Q: What does r²SCAN give for ruthenium tetraphosphide (RuP4) in C2/c?
A: The crystallographic density Dx is 4.80 g/cm3, the energy above the lowest-energy combination of other phases is 45 meV per atom and the E_coh is 4.45 eV atom⁻¹.
Experimentally, RuP4 (r (CdP4 type), P21/c) has a density of 4.86 g/cm³ (298 K, X-ray density).

Q: What does r²SCAN give for CaBe(OH)4 in Cc?
A: The crystallographic density Dx is 2.37 g/cm3, the energy above the lowest-energy combination of other phases is 48 meV per atom and the E_coh is 4.53 eV atom⁻¹.

Task: estimate the PBE result for CsZr2Cl9 in P-6m2.
Answer: crystallographic density Dx 2.32 g/cm3 and E_coh 4.10 eV atom⁻¹

Task: estimate the PBE result for tungsten monophosphide (WP) in P-6m2.
Answer: crystallographic density Dx 12.18 g/cm3, E_coh 6.35 eV atom⁻¹ and DOS at the Fermi level 0.39 per eV per atom
Experimentally, WP (MnP type, Pnma) has a density of 12.06 g/cm³ (direct density measurement).

Q: What does r2SCAN+U give for Sr2MnZrO6 in Fm-3m?
A: The crystallographic density Dx is 5.58 g/cm3.

Q: What does PBE give for CuB6S3 in R-3?
A: The crystallographic density Dx is 3.06 g/cm3, the energy above the lowest-energy combination of other phases is 75 meV per atom and the E_coh is 5.16 eV atom⁻¹.

Q: What does r²SCAN give for Mg3V2O5 in R-3m?
A: The crystallographic density Dx is 4.45 g/cm3, the energy above the lowest-energy combination of other phases is 14 meV per atom and the E_coh is 5.54 eV atom⁻¹.

Q: What does PBE give for CaPdH2 in P4/mmm?
A: The crystallographic density Dx is 5.03 g/cm3, the energy above the lowest-energy combination of other phases is 3 meV per atom, the E_coh is 3.09 eV atom⁻¹ and the DOS at the Fermi level is 0.26 per eV per atom.

Q: What does r2SCAN+rVV10 give for Ac5SbSe4 in R-3m?
A: The crystallographic density Dx is 8.02 g/cm3, the energy above the lowest-energy combination of other phases is 7 meV per atom, the E_coh is 5.31 eV atom⁻¹ and the DOS at the Fermi level is 0.48 per eV per atom.

Task: estimate the r²SCAN result for CaYRu2O6 in Amm2.
Answer: crystallographic density Dx 6.36 g/cm3, energy above the lowest-energy combination of other phases 36 meV per atom, E_coh 5.84 eV atom⁻¹ and DOS at the Fermi level 0.17 per eV per atom

Task: estimate the PBE result for TmNi3IrB4 in Pmn21.
Answer: crystallographic density Dx 10.25 g/cm3, energy above the lowest-energy combination of other phases 37 meV per atom and DOS at the Fermi level 0.46 per eV per atom

Q: What does r2SCAN+rVV10 give for CsTaSe3 in P63/mmc?
A: The crystallographic density Dx is 6.14 g/cm3, the energy above the lowest-energy combination of other phases is 16 meV per atom, the E_coh is 4.58 eV atom⁻¹ and the DOS at the Fermi level is 0.31 per eV per atom.

Task: estimate the r²SCAN result for Th2Ti4H9 in R3.
Answer: crystallographic density Dx 6.90 g/cm3, energy above the lowest-energy combination of other phases 61 meV per atom, E_coh 3.88 eV atom⁻¹ and DOS at the Fermi level 0.38 per eV per atom

Task: estimate the r2SCAN+U result for CrOsO4 in I41md.
Answer: crystallographic density Dx 8.14 g/cm3

Q: What does r²SCAN give for Pd2AgAs in P4/mmm?
A: The crystallographic density Dx is 10.27 g/cm3, the E_coh is 3.65 eV atom⁻¹ and the DOS at the Fermi level is 0.339 per eV per atom.

Task: estimate the r²SCAN result for TlMnFeS3 in Pmm2.
Answer: crystallographic density Dx 5.06 g/cm3 and E_coh 3.83 eV atom⁻¹